Computed values

At the RPBE level, magnesium grain-boundary diffusion along the CSL Σ5 (210)[001] symmetric tilt boundary in face-centred cubic iridium (remark: the same calculation in r2SCAN missed its lab check) shows a segregation energy from the Ir lattice interior, most stable bulk site as reference (negative = stable segregation) of -0.59 eV.

At the LAK on r2SCAN geometries level, an O atom (bonded to 3 In; 2.05 Å from the defect) at interstitial H (charge +1; as a hydroxyl; nearest metals Zn at 2.3 Å, In at 2.4 Å, In at 2.6 Å, In at 2.7 Å and In at 3.5 Å) in amorphous mixed oxide of indium, gallium and zinc in the atomic proportions 3:2:1 (remark: such values missed their lab check; a learned potential made the glass) shows a C_Q (e²qQ/h) of ¹⁷O of 4.32 MHz.

According to HSE06, Mo at an interstitial site in 4H-SiC (4H polytype, charge +1, spin 1/2, about C3v symmetry, nucleus: Si with 4 C at 1.86 to 1.89 Å, 4.91 Å from the atom with the most spin, mean of 3 alike) has a spin density integrated over the atom's Voronoi cell of 0.002 electrons and an integrated p spin density inside the atomic PAW sphere of 0.001 electrons.

According to BEEF-vdW on rev-vdW-DF2 geometries, an ordered monolayer of the carboxylic acid C11H5F17O2 (R-COOH → RCOO* + ½ H2, R = 1H,1H,2H,2H-perfluorodecyl) on clean Cu(110) (3.72 molecules/nm², 2 per cell) (remark: not checked against measurements) has a work function of the surface without the monolayer of 4.65 eV.

At the HSE06 ΔSCF on r2SCAN+rVV10 geometries level, a C atom (bonded to H, N and C) of intact adsorbed pyrrole on hydroxylated (-111) face of monoclinic-phase ZrO2 bearing 4.5 bridging OH groups per square nanometer (θ = 0.75 nm⁻²) (remark: not checked against measurements) shows a core-level C 1s binding-energy shift (relative to C bonded to H, N and C in gaseous pyrrole) of -0.74 eV.

At the DD-PBE0 on HSE06 geometries level, Pd on Si's site in zinc-blende SiGe (space group F-43m) (an ordered alloy, charge +1, spin 1/2, about C3v symmetry, nucleus: Si with 4 Ge at 2.40 Å, 10.02 Å from the atom with the most spin, mean of 3 alike) (remark: sensitive to the k-mesh; rough, as it's sensitive to the k-mesh; the isotropic part lacks core polarization) shows an A_iso(²⁹Si) of -2.95 MHz and a ²⁹Si anisotropic HFCC A_aniso (A∥ = A_iso + 2A_aniso) of -1.19 MHz.

According to HSE06 on r2SCAN geometries, an O atom (bonded to 1 Ga and 2 Zn; 2.51 Å from the defect) at interstitial H (charge -1; as a hydroxyl; nearest metals Zn at 2.5 Å, Zn at 2.6 Å, Ga at 2.7 Å, Zn at 2.7 Å and Ga at 2.7 Å) in amorphous oxide of Ga and Zn in the atomic ratio 1:2 (remark: such values missed their lab check; a learned potential made the glass; metals trap two of the electrons, and in HSE06 such forms are almost never as stable as charge +1; includes a lasting rearrangement of the glass) has a C_Q (e²qQ/h) of ¹⁷O of 4.68 MHz.

At the LAK on r2SCAN geometries level, an O atom (neighbours Ga at 1.85 Å (which has 4 O), Ga at 1.86 Å (4 O), Zn at 2.10 Å (3 O); 3.36 Å from the defect) at an O vacancy (charge 0; the missing O was bonded to 2 Ga and 1 Zn; nearest metals Ga at 1.6 Å, Zn at 1.7 Å, Ga at 2.8 Å, Zn at 3.0 Å and Ga at 3.2 Å) in amorphous oxide of Ga and Zn in the atomic ratio 1:1 (remark: such values missed their lab check; a learned potential made the glass) shows a C_Q (e²qQ/h) of ¹⁷O of 5.39 MHz and a quadrupole asymmetry parameter η of 0.26.

According to DD-RSH-CAM, a substitutional Pt impurity at the Sc site in cubic Sc2O3 (Wyckoff position 24d, coordinated by 6 O at an average distance of 2.12 Å) (remark: spin-orbit coupling matters here, and is left out; less sure for a partly filled d or f shell; the host's gap may be too wide) has an ε(3-/-) − Ev of 5.24 eV and an Ec − ε(3-/-) of 2.04 eV.

At the HSE06 on r2SCAN geometries level, an O atom (bonded to 3 In and 1 Ga; 3.99 Å from the defect) at an O vacancy (charge 0; the missing O was bonded to 2 In and 2 Zn; nearest metals Zn at 1.5 Å, In at 1.9 Å, In at 2.0 Å, Zn at 2.9 Å and Zn at 3.5 Å) in amorphous In-Ga-Zn oxide (In:Ga:Zn = 5:1:3) (remark: such values missed their lab check; a learned potential made the glass; the structure isn't a minimum in HSE06) shows a C_Q (e²qQ/h) of ¹⁷O of 2.89 MHz.

According to G0W0@ωB97X-D3(BJ)//ωB97X-D3(BJ), gaseous SeCl(NiPr2) (name: chloro(diisopropylamido)selenium) (remark: not checked against measurements) has a vertical ionization energy from occupied level 21 (counted from the HOMO, degenerate levels as one) of 28.7 eV.

According to binary-encounter-Bethe (BEB) theory on G0W0 levels//ωB97X-D3(BJ), gaseous RuF2(CO)4 (name: tetracarbonyldifluororuthenium) (remark: not checked against measurements) has a total electron impact ionisation cross-section at 10 eV of 0.00184 Å², a total electron impact ionisation cross-section at 12 eV of 0.332 Å², a total electron impact ionisation cross-section at 15 eV of 1.52 Å², a total electron impact ionisation cross-section at 20 eV of 4.44 Å², a total electron impact ionisation cross-section at 30 eV of 10.4 Å² and a total electron impact ionisation cross-section at 50 eV of 16.3 Å².

According to r2SCAN+rVV10, EtOH adsorbed on fluorinated α-Al2O3(1-102), with 8.2 terminal F and 8.2 bridging F per nm² (coverage 0.82 per nm², intact) (remark: the surface is metastable, as it has a lower form; a bond of the surface opens) has a shortest O-Al bond length between adsorbate and surface of 1.83 angstrom, a shortest O-H···F hydrogen bond length, from adsorbate H to acceptor F of 1.59 angstrom, a maximum change in C–O bond length upon adsorption of 0.063 angstrom, a maximum change in O–H bond length upon adsorption of 0.030 angstrom and a maximum change in C–H bond length upon adsorption of -0.011 angstrom.

According to r2SCAN+rVV10, B1 MgO with 8 substitutional Be on the Mg sublattice per 16-formula-unit supercell (most favorable arrangement found, cell and ions relaxed, space group I41/a, referred to pseudo-cubic axes a ≤ b ≤ c) (remark: not checked against measurements; the rock-salt cell is probably only metastable; the rock-salt cell is far from its ideal form) has an a of 3.963 angstrom, a length of lattice vector b of 4.281 angstrom, a lattice parameter c of 4.281 angstrom and a formula unit volume Vfu of 18.15 Å^3.

According to HSE06-D3(BJ)//r2SCAN+rVV10, the reaction N-Ta(NtBu)(NEt2)2* + N2H4 → N-Ta(NtBu)(NEt2)(NHNH2)* + HNEt2 (co-reactant's ligand exchange; following N-H* + Ta(NtBu)(NEt2)3 → N-Ta(NtBu)(NEt2)2* + HNEt2; the grafted Ta is bonded to one NH of the surface) on β-Si3N4(0001) functionalized with 6.0 NH2 and 6.0 NH per square nanometer (periodic cell with a 1.50 nm² cross section) (remark: not checked against measurements; includes a rearrangement after desorption) has an energy change on desorption of the product molecule (adsorbed → gas) of -0.39 eV.

At the LAK ΔSCF on r2SCAN geometries level, an O atom (neighbours Ga at 1.86 Å (which has 4 O), Zn at 1.91 Å (4 O), Zn at 1.91 Å (4 O); 2.39 Å from the defect) at an O vacancy holding one H (charge +1; as H on metal; the missing O was bonded to 2 Ga and 2 Zn; nearest metals Zn at 1.9 Å, Ga at 1.9 Å, Zn at 2.4 Å, Ga at 2.4 Å and Zn at 3.4 Å) in amorphous Ga-Zn oxide (Ga:Zn = 2:1) (remark: not checked against measurements; a learned potential made the glass; without the cell's charged background, about 0.2 eV higher per unit of positive charge) shows an O 1s XPS binding energy shift vs. the mean over O atoms in the defect-free film of -0.36 eV.

At the LAK on r2SCAN+rVV10 geometries level, 2H-MoS2 (P63/mmc) with Sb on 2.08% of the S sites (7.7×10²⁰ cm⁻³) (bulk layered crystal, periodic array of neutral dopants, at the undoped r2SCAN+rVV10 lattice, no spin-orbit coupling) (remark: not checked against measurements; one dopant per cell can't show mixed charge states) shows a free-hole count per dopant of 1.

At the RPBE//rev-vdW-DF2 level, Ta* on Al-terminated Al3Ta(110) pre-covered with 17.9 Ta nm⁻² (simulation cell of 1.4 nm² in the surface plane) (remark: the same calculation in rev-vdW-DF2 missed its lab check on clean surfaces) shows a ΔE_form vs. Ta(s) of 0.25 eV and a shift in adsorption energy vs. the clean surface (positive if weaker) of -1.78 eV.

According to HSE06+D3(BJ), an O(Al)2 dangling-bond defect near the a-Al2O3/ML-WSe2 interface (at a depth of 1.5 Å in amorphous Al2O3 from interface 1) (remark: one site in one model; one charge is only metastable; includes a wider rearrangement of the stack; this method missed its lab check) has an ε(0/-1) − E_VBM (monolayer WSe2) of -0.33 eV.

At the r2SCAN level, an O atom (bonded to 1 In, 1 Ga and 1 Zn; 3.02 Å from the defect) at an O vacancy holding one H (charge -1; as H on metal; the missing O was bonded to 3 In and 1 Ga; nearest metals In at 2.0 Å, Ga at 2.1 Å, In at 2.2 Å, In at 2.2 Å and Zn at 3.3 Å) in amorphous mixed oxide of indium, gallium and zinc in the atomic proportions 3:1:2 (remark: such values missed their lab check; a learned potential made the glass; it may ionize in a larger cell; metals trap two of the electrons, and in HSE06 such forms are almost never as stable as charge +1) shows a C_Q (e²qQ/h) of ¹⁷O of 4.93 MHz and a quadrupole asymmetry parameter η of 0.33.

According to optB88-vdW//rev-vdW-DF2, the reaction SiBr2* → SiBr* + Br* on Si-terminated ZrSi2(021) (axes c < a < b) (remark: not checked against measurements) has a reaction energy E_rxn, non-interacting separate adsorbates of -0.88 eV.

According to binary-encounter-Bethe (BEB) theory on G0W0 levels//ωB97X-D3(BJ), gaseous NbF5(NHMe2) (name: (dimethylamine)pentafluoroniobium) (remark: not checked against measurements) has a Maxwellian electron-impact ionization rate coefficient at Te = 2 eV of 8.2e-17 m³/s, a Maxwellian electron-impact ionization rate coefficient at Te = 3 eV of 1.2e-15 m³/s, a Maxwellian electron-impact ionization rate coefficient at Te = 5 eV of 1.2e-14 m³/s and a Maxwellian electron-impact ionization rate coefficient at Te = 10 eV of 8.5e-14 m³/s.

According to r2SCAN, a substitutional P impurity at the Si site next to a substitutional Al impurity at the Si site in zircon-type ZrSiO4 (charge 0, atom: P with 4 O at 1.54 Å, part of the defect) has a P Bader charge q (ground state) of 3.75 e.

According to a mean-field microkinetic model on r2SCAN+rVV10//rev-vdW-DF2 (worse than guessing on published processes), thermal Pt ALD on Pt(111) with [Pt(CH3)2(cod)] as precursor and H2O2 as co-reactant (doses: 10 Pa for 2 s then 100 Pa for 10 s, with 5 s purges, cod: 1,5-cyclooctadiene) (remark: this model missed its lab check; the precursor already loosens a ligand as it lands; the model has no sink for the precursor's carbon, so any that stays limits growth; saturation is unsure, as dense layers rebuild the surface) has a lowest deposition temperature within the ALD window, scanned from 50 to 400 °C of 225 °C.